First-principles data

r2SCAN gives Mg₂Si₅As₈ in P-42m, No. 111 a formation enthalpy of -0.20 eV atom⁻¹.
r2SCAN predicts that Y₃Zn₂Al₂Si₄As in R3m, No. 160 has a formation enthalpy of -0.65 eV atom⁻¹.
r2SCAN predicts that Zn₄Si in R-3m, No. 166 (NSP calculation) has a formation enthalpy of 0.14 eV atom⁻¹.
r²SCAN+U predicts that Ba₂NiTeO₆ in Fm-3m, No. 225 has a formation enthalpy of -2.20 eV atom⁻¹.